DFT results

At the r2SCAN+SOC level, antimony on the arsenic site (site 2 of 2) in As5Ca8S (I-4) (1 of 10 replaced) shows a density of states within about 0.4 eV of the Fermi level of 0.430 states/eV per atom.
According to HSE06, Zn substituting for Mg in Mg2ScPd (Cmcm) (1 in 12) has a density of states within about 0.4 eV of the Fermi level of 0.494 states/eV per atom.